Simulation summary

| Crystal | Space group | Functional | Theoretical band gap [eV] |
|---|---|---|---|
| monoclinic BiInO4 | P2_1/c, no. 14 | DFT (r2SCAN) | 0.19 |
| orthorhombic Ca2RuNbO7 | Ima2, no. 46 | DFT (r2SCAN) | 1.03 |
| trigonal NiCoMnMo4B7N7Se2S6Cl6 | P3, no. 143 | r²SCAN+rVV10 | 0.30 |
| monoclinic Na7In2IO10 | C2/m, no. 12 | hybrid DFT (HSE06) | 3.12 |
| monoclinic BiNiO2F | Cm, no. 8 | HSE06+D3 | 3.36 |
| K2CoO3 | P21/m | hybrid DFT (HSE06) | 3.10 |
| cubic ScNiCuAl | F-43m, no. 216 | DFT (r2SCAN) | 0.00 |
| orthorhombic Cs2ZnOF2 | Cmcm, no. 63 | DFT (r2SCAN) | 2.61 |